{"formula": "clean molybdenum (110) surface", "case": "reaction HfCpCl3 → C5H4Cl3Hf* + H* (by C-H scission; HfCpCl3 = trichloro(cyclopentadienyl)hafnium), lateral cell area 1.12 nm², under 10 Pa of gas", "xc": "transition-state theory on optB88-vdW//r2SCAN+rVV10", "remark": "r2SCAN+rVV10 missed its lab check on sticking probabilities; a lower path may exist; other bonds change too; the adsorbed molecule has a nearly broken bond; with estimated vibrations", "Arrhenius activation energy of the reaction from the adsorbed state (250 °C) [eV]": 0.50, "log10 of the rate constant of the reaction from the adsorbed state in s⁻¹ (250 °C)": 8.4}
{"formula": "the reaction MoI4(g) + Si3H8(g) → MoSi2(s) + SiI4(g) + 4 H2(g)", "xc": "r2SCAN+rVV10//rev-vdW-DF2", "remark": "this method missed its lab check, putting depositions too far uphill", "electronic reaction energy [eV]": -3.43, "reaction free energy with each gas at 1 bar (200 °C) [eV]": -4.69, "reaction free energy with each gas at 1 bar (300 °C) [eV]": -4.92, "reaction free energy with each gas at 1 bar (400 °C) [eV]": -5.16}
{"formula": "clean copper (111) surface", "case": "reaction [C2F3O2]* + Hf(NMe2)4 → NMe2* + [C2F3O2]Hf(NMe2)3* (Hf(NMe2)4 = tetrakis(dimethylamido)hafnium) at a full inhibitor layer of CF3COOH (bound by CF3COOH → C2O2F3* + ½ H2; 6.1 per nm²), simulation cell cross-section 1.48 nm²", "xc": "rev-vdW-DF2//r2SCAN+rVV10", "remark": "not checked against measurements; a lower path may exist; from a constrained structure, not a true saddle; the adsorbed precursor is ionized, so this holds only at about one per cell", "activation barrier (from the adsorbed state) [eV]": 5.40}
{"formula": "gas-phase ion-pair formation e⁻ + TiCl3(NEtMe) → TiCl2(NEtMe)⁺ (rearranged) + Cl⁻ + e⁻", "xc": "PBE0-D3(BJ)//ωB97X-D3(BJ)", "remark": "not checked against measurements", "thermochemical threshold energy at 0 K [eV]": 7.89}
{"formula": "amorphous InGaZnO4 generated with a cooling rate of 3 K/ps", "case": "O atom (bonded to 1 In and 2 Ga; 2.70 Å from the defect) at interstitial H (charge -1; as a hydroxyl; nearest metals Ga at 2.3 Å, Zn at 2.5 Å, Zn at 2.6 Å, In at 3.0 Å and Zn at 3.1 Å)", "xc": "DFT-r2SCAN", "remark": "such values missed their lab check; a learned potential made the glass; it may ionize in a larger cell; metals trap two of the electrons, and in HSE06 such forms are almost never as stable as charge +1", "quadrupole coupling C_Q of ¹⁷O [MHz]": 5.89, "field-gradient asymmetry η": 0.36}
{"formula": "an O vacancy near the interface of amorphous Al2O3 on amorphous InGaZnO4", "case": "2.5 Å into the amorphous InGaZnO4 from interface 2, total charge +1, reaction: H in the O vacancy → the vacancy + H on a nearby anion", "xc": "DFT-r2SCAN", "remark": "one path at one site in one model; an end point may not be fully relaxed; may include a change elsewhere in the stack; the end is hardly a minimum; the products have a lower arrangement; not checked against measurements", "reaction energy (final less initial state) [eV]": 0.85}
{"formula": "zincblende indium(III) phosphide", "sg": "F-43m, cubic", "case": "In self-interstitial (In_{i}), charge +3, atom: P with 5 In at 2.58 to 2.71 Å, 2.6 Å from the defect", "xc": "PBEsol ΔSCF on r2SCAN geometries", "remark": "such values missed their lab check, which had only other elements; one k-point can split like atoms by about 0.3 eV", "core-level P 2p binding-energy shift (relative to the perfect crystal) [eV]": 0.94}
{"formula": "Si–Ge bond cleavage in Si(GeH3)(OH)2-GeH3 (a cluster model of SiGe) by HF in aqueous solution", "case": "plus 3 explicit H2O, etchant conc. 1 M, proceeding associatively", "xc": "DLPNO-CCSD(T)/CBS//B3LYP-D4 plus ωB97M-V/SMD solvation", "remark": "this method missed its lab check; in ωB97M-V/SMD it lies below a neighboring minimum, so is no barrier from that side", "Gibbs energy of the third transition state relative to the separated reactants (H transfer, 25 °C) [kJ/mol]": 40.0}
{"formula": "amorphous oxide of In and Zn in the atomic ratio 1:5", "case": "Zn atom (bonded to 4 O at 1.92 to 1.98 Å), no defects, quench #1", "xc": "LAK on r2SCAN geometries", "remark": "such values missed their lab check; a learned potential made the glass", "quadrupole coupling C_Q of ⁶⁷Zn [MHz]": 17.2}
{"formula": "the gas-phase dissociative ionization e⁻ + Ta(OH)3 → Ta(OH)2 + OH⁺ + 2 e⁻", "xc": "PBE0-D3(BJ)//ωB97X-D3(BJ)", "remark": "not checked against measurements; a ground state's spin is unsure", "thermochemical threshold energy at 0 K [eV]": 18.12}
{"formula": "the aqueous equilibrium [Sn(H2O)5]²⁺ + SO4²⁻ ⇌ [Sn(SO4)(H2O)3] + 2 H2O", "case": "ligand, in any protonation state: sulfate", "xc": "r2SCAN-D4/SMD//B3LYP-D4 with 12 explicit outer waters", "remark": "the same calculation in ωB97M-V/SMD missed its lab check; the method's mean absolute error on like measurements is 1.9 log units", "log10 of the binding constant at 25 °C": 1.6}
{"formula": "Cl-substituted O site in an a-SiO2 stack with W(110) electrodes on both sides and 1.8 more O per square nanometre", "case": "mixed Si/W site (1 Si, 2 W), 2.2 Å from the electrode's outermost plane at interface 1, 8.8×10¹³ cm⁻²", "xc": "DFT-r2SCAN", "remark": "one site in one model; the defect moves or rebonds away from this site", "number of Bader electrons that the electrode gains from the defect": -0.17, "length of the Cl atom's shortest bond, to W [Å]": 2.45, "Bader charge of the Cl atom [e]": -0.61}
{"formula": "reaction RuCp2* → Ru(cyclo[CCHCHCHCH])(Cp)* + H* on Ru(0001)", "xc": "r2SCAN+rVV10//rev-vdW-DF2", "remark": "the same calculation in rev-vdW-DF2 missed its lab check", "activation barrier from the adsorbed reactant [eV]": 0.28, "energy of the transition state relative to the gas-phase reactant [eV]": -1.18}
{"formula": "vicinal 4H-SiC(0001) surface with bilayer steps and H termination", "case": "reaction CH3(g) + H* → CH4(g) (abstraction by a radical) at a surface C atom at a step's edge, periodic surface cell, 2.62 nm²", "xc": "transition-state theory on r2SCAN+rVV10", "remark": "this method missed its lab check on barriers", "log10 of the rate of crossing the barrier in s⁻¹ (from the gas at 1 Torr, per free site, 1100 °C)": 2.6, "log10 of the rate of crossing the barrier in s⁻¹ (from the gas at 1 Torr, per free site, 1350 °C)": 2.9, "log10 of the rate of crossing the barrier in s⁻¹ (from the gas at 1 Torr, per free site, 1600 °C)": 3.1}
{"formula": "vacancy-compensated Ba-doped Pca2₁ ZrO2, Ba on 6.25% of cation sites and vacancies on 3.12% of O sites", "case": "film orientation (001), 0% biaxial strain, Zr30Ba2O62 simulation cell, one quasi-random structure", "xc": "DFT (LDA)", "remark": "not checked against measurements", "lattice constant a [Å]": 5.254, "lattice constant b [Å]": 5.012, "lattice constant c [Å]": 5.087}
{"formula": "tetragonal PbTiO3", "sg": "P4mm", "case": "interstitial As", "xc": "DD-RSH-CAM", "remark": "a lower state may be missing; this method missed its lab check", "highest stable charge [e]": 5, "lowest stable charge [e]": -1}
{"formula": "amorphous In2O3", "case": "O atom (bonded to 4 In at 2.14 to 2.27 Å), no defects, quench #2", "xc": "r2SCAN with semicore states", "remark": "such values missed their lab check; a learned potential made the glass", "quadrupole coupling C_Q of ¹⁷O [MHz]": -2.20}
{"formula": "rocksalt magnesia", "case": "substitutional As on the O site (As_{O}), defect charge of -1", "xc": "DFT-r2SCAN", "displacement of As from the lattice site [Å]": 0.00}
{"formula": "IrAl(110) (CsCl structure type) covered by a thin melt-quenched TaN overlayer", "case": "layer coverage 43 nm⁻², mean over 2 configurations, surface supercell area 101 Å²", "xc": "DFT-r2SCAN", "remark": "not checked against measurements; a learned potential made the layer; a wider cell would probably scatter more", "fraction of reflected electrons that keep their in-plane wavevector": 0.84, "fraction of electrons reflected into another band": 0.07}
{"formula": "gas-phase reaction MoO2I2 → MoO2I + I", "xc": "a collision-limit estimate on CCSD(T)//PBE0-D3(BJ)", "remark": "not checked against measurements", "log10 of an upper bound on the high-pressure rate constant in s⁻¹ (200 °C)": -13.6, "log10 of an upper bound on the high-pressure rate constant in s⁻¹ (300 °C)": -8.2, "log10 of an upper bound on the high-pressure rate constant in s⁻¹ (400 °C)": -4.4}
{"formula": "one H2 molecule on free-standing monolayer h-BN with a single N vacancy", "case": "the relaxed defect's two sides differ, and one is called the upper, dissociated and chemisorbed", "xc": "RPBE-D3(0) on r2SCAN+rVV10 geometries", "remark": "one such state, which may not be the lowest", "net spin moment [μB]": 1}
{"formula": "isolated lithium atom on a free-standing hexagonal BN monolayer with a single nitrogen vacancy", "case": "where the adatom comes to rest from above, 2D periodic sheet model with 71 atoms", "xc": "HSE06+rVV10 on r2SCAN+rVV10 geometries", "highest filled level relative to the vacuum (on the atom's side) [eV]": -3.87, "lowest empty level relative to the vacuum (on the atom's side) [eV]": -1.44}
{"formula": "non-polar orthorhombic (Pbcn) HfO2 with Sc on 6.25% of the cation sites and compensating vacancies on 1.56% of the O sites", "case": "stress-free, one quasi-random Hf30Sc2O63 cell", "xc": "DFT-r2SCAN", "remark": "not checked against measurements", "shortest edge of the pseudocubic cell [Å]": 4.911, "middle edge of the pseudocubic cell [Å]": 5.227, "longest edge of the pseudocubic cell [Å]": 5.724}
{"formula": "methylated amorphous SiO2 (a model of SiOCH), with 2.8 Si-CH3 and 1.4 OH per nm²", "case": "reaction SiMe3(NHSiMe3) → hmds* + H* (by N-H scission, opening one of the surface's Si-O bonds; SiMe3(NHSiMe3) = hexamethyldisilazane), 1.45 nm² cell, gas at 10 Pa", "xc": "transition-state theory on optB88-vdW//r2SCAN+rVV10", "remark": "r2SCAN+rVV10 missed its lab check on sticking probabilities; a higher saddle may lie on the way; one patch of a glass that a learned potential made; the product can fall back, so it assumes a further step that takes 1 s; the saddle may be that of another motion; the slab may have a lower form; with estimated vibrations", "log10 of the net rate per site in s⁻¹, ignoring competing reactions (150 °C)": -26.4, "log10 of the net rate per site in s⁻¹, ignoring competing reactions (250 °C)": -24.4, "log10 of the net rate per site in s⁻¹, ignoring competing reactions (350 °C)": -23.1, "log10 of the net rate per site in s⁻¹, ignoring competing reactions (450 °C)": -22.1}
{"formula": "amorphous Al2O3 layer between (001)-oriented TiN electrodes with an additional 5.2 oxygen atoms per square nanometre", "case": "O atom (bonded to 2 Al at 1.80 to 1.82 Å and 1 Ti at 1.91 Å; 2.5 Å from the defect's centre; 1.8 Å into the amorphous Al2O3 from the electrode's outer plane) at an O vacancy (1.9 Å into the amorphous Al2O3 from the electrode's outer plane) in a stack", "xc": "r2SCAN ΔSCF", "remark": "atoms' shifts narrowly missed their lab check; one small model of the interface; the stack has a lower, rebuilt form; the oxide's binding energies are probably too high", "core-level O 1s binding energy (from the Fermi level, calibrated to one measured line) [eV]": 530.55}
{"formula": "initially clean TiN(100) surface with F added to a coverage of 16.8 × 10¹⁴ cm⁻²", "case": "recoil ejection of F from the surface, outermost F atom with 1 F-Ti bond to the surface, recoil along the outward surface normal, 0.71 nm² cell, 0 K", "xc": "r2SCAN molecular dynamics", "remark": "not checked against measurements; the fragment may still share charge with the slab where its flight was stopped", "outward kinetic energy left to the F once it has escaped (estimated after a recoil of 6.123 eV) [eV]": 0.41}
{"formula": "adsorbate-free Al(111)", "case": "band of the Al-Cl stretch of Cl bonded to Al and Mo (mixed with the motion of the slab's own bonds; 3 modes per cell) at the reacting site after the step MoOCl4 → MoOCl3* + Cl*, supercell cross-section 1.1 nm²", "xc": "r2SCAN+rVV10", "remark": "such values missed their lab check in r2SCAN+rVV10; the product may have lower forms", "harmonic wavenumber (intensity-weighted mean) [cm-1]": 323}
{"formula": "C", "sg": "Fd-3m", "case": "300 K, relaxation-time approximation", "xc": "PBEsol (partly with r2SCAN force constants) + Boltzmann transport (3- and 4-phonon and isotope scattering)", "phonon frequency (below which 10% of the heat is carried) [THz]": 3.0, "phonon frequency (below which 50% of the heat is carried) [THz]": 13, "phonon frequency (below which 90% of the heat is carried) [THz]": 23}
{"formula": "hydroxylated m-HfO2(-111) slab with 2.3 singly coordinated and 2.3 bridge-bonded OH groups per nm² of surface", "case": "W atom (bonded to 6 F, and to 2 O of the surface) of intact adsorbed WF6, surface coverage 0.76 nm⁻²", "xc": "r2SCAN ΔSCF on r2SCAN+rVV10 geometries", "remark": "its lab check passed, but had no case like this; its calibration, in a metal, may not carry over; less sure, as electrons probably drifted into a level that the hole pulls down; functionals disagree widely; less sure for a transition metal in a compound", "core-level W 4f7/2 binding energy (from the vacuum level of the adsorbate-free surface, calibrated to one measured line) [eV]": 42.40}
{"formula": "gaseous Ru(OAc)2⁻", "case": "doublet, anion of: bis(acetato)ruthenium", "xc": "PBE0-D3(BJ)//ωB97X-D3(BJ)", "electronic energy of the quartet relative to the doublet [eV]": 0.05}
{"formula": "atomic Cl adsorbed on a free monolayer of WS2", "case": "coverage of 0.72 nm⁻²", "xc": "r2SCAN+rVV10", "remark": "not checked against measurements", "adsorption energy (negative if bound) [eV]": -0.81, "adsorption energy (against half a free Cl2 molecule) [eV]": 0.50}
{"formula": "Al7BN8", "sg": "Cm", "case": "Zn at the B position, an ordered alloy", "xc": "DFT-r2SCAN", "unpaired electrons (charge 0)": 1, "unpaired electrons (charge -1)": 0.0}